- C3H4CdIN3S in P21/c, #14: r2SCAN+rVV10 elastic constant (C11) 29.1 GPa, elastic constant (C12) 9.2 GPa, elastic constant (C13) 7.5 GPa, elastic constant (C22) 14.7 GPa, elastic constant (C23) 8.8 GPa, elastic constant (C33) 18.2 GPa
- SnGeSe3 in P-31m, #162: r2SCAN+rVV10 elastic constant (C11) 78.0 GPa, elastic constant (C12) 29.7 GPa, elastic constant (C13) 13.3 GPa, elastic constant (C33) 36.9 GPa, elastic constant (C44) 8.2 GPa, elastic constant (C15) 4.5 GPa
- Sc6As2S in C2/m, #12: r2SCAN elastic constant (C11) 104 GPa, elastic constant (C12) 54.0 GPa, elastic constant (C13) 59.7 GPa, elastic constant (C22) 162 GPa, elastic constant (C23) 54.2 GPa, elastic constant (C33) 157 GPa
- NiPd2Sb4 in C2/m, #12: r2SCAN elastic constant (C46) 15.7 GPa
- C14H12O4 in P-1, #2: r2SCAN+rVV10 elastic constant (C45) -2.5 GPa, elastic constant (C46) 0.1 GPa, elastic constant (C56) 0.3 GPa
- Ta6NbMo2 in C2/m: r2SCAN elastic constant (C11) 316 GPa, elastic constant (C12) 163 GPa, elastic constant (C13) 157 GPa, elastic constant (C22) 317 GPa, elastic constant (C23) 161 GPa, elastic constant (C33) 309 GPa
- La3Tl5 in Cmcm, #63: r2SCAN elastic constant (C44) 19.7 GPa, elastic constant (C55) 27.1 GPa, elastic constant (C66) 18.0 GPa
- La3Si2O8Cl in C2/c, #15: r2SCAN elastic constant (C44) 46.8 GPa, elastic constant (C55) 47.1 GPa, elastic constant (C66) 43.8 GPa, elastic constant (C15) -20.7 GPa, elastic constant (C25) -5.6 GPa, elastic constant (C35) -7.7 GPa